Computed values

Formula, Space group, Case, Theory, Result
SnZrS₂Se₂, No. 156, "In dopant on a Sn site (In(Sn)), site fraction 1/4", PBE+D3(BJ), unit-cell parameter a 3.698 Å; average distance from the impurity site to the 6 nearest atoms 2.679 Å
wurtzite AlAs, P63mc, -, GGA-PBEsol, unit-cell parameter a 4.003 Å; c-axis length 6.580 Å